Computed values

Zn3NF3 (Pm-3m) | vdW-DF3-opt2 | volume 11.1 Å³ per atom